First-principles data

F⁻ formation from gas-phase FeF by electron attachment with loss of atomic Fe
functional: ωB97M-V//ωB97X-D3(BJ)
remark: not checked against measurements; a ground state's spin is unsure
reaction threshold energy from thermochemistry at 0 K: 1.16 eV

gas-phase reaction Al(C2H5)2F → Al(C2H5)2 + F
functional: ωB97M-V//PBE0-D3(BJ)
remark: not checked against measurements
enthalpy change for the reaction at 298 K: 672.6 kJ mol⁻¹

aqueous conversion of [VO2(C2O4)(H2O)]⁻ (distorted trigonal bipyramidal, singlet, ligand bound by 2 carboxyl O) to [VO2(C2O4)(H2O)2]⁻ (octahedral, singlet, ligand bound by 2 carboxyl O), balanced by liquid water; ligand, in any protonation state: oxalate
functional: r2SCAN-D4/SMD//B3LYP-D4 with no outer waters
remark: not checked against measurements
ΔG° at 25 °C: 17.8 kJ mol⁻¹

a Si dangling bond (backed by two Si and one O) near the interface of SiO2 on Si0.75Ge0.25(001) strained to Si, 0.7 Å into the Si0.75Ge0.25 from interface 2, total charge 0, reaction: Si• + H2O → Si-OH + H
functional: DFT-HSE06
remark: one path at one site in one model; the released atom ends up bonded, not free; an end point may not be fully relaxed; the path dips below its start; not checked against measurements
initial-state energy relative to the isolated neutral dangling bond and gas-phase H₂O: 1.08 eV